DFT results

With ωB97M-V//r2SCAN+rVV10, we obtain for the etch step (*O)3Si(OH) + HF(g) → (*O)2SiF(OH) + *OH (HF breaking the Si-O back bond, with a neighbouring group of the surface as the proton's relay) on amorphous SiO2 with 4.1 OH per nm² (at a site where one Si atom starts bonded to O at 1.60, O at 1.63, O at 1.64, O at 1.64 Å, 1.45 nm² cell) (remark: r2SCAN+rVV10 missed its lab check on barriers; a higher saddle may lie on the way; a lower path may exist; one patch of a glass that a learned potential made; one site of one small amorphous model; the saddle covers only a later part of the step; the surface is metastable, as it has a lower form) an Ea from the adsorbed state of 2.41 eV and a transition-state energy relative to the separated reactants of 1.82 eV.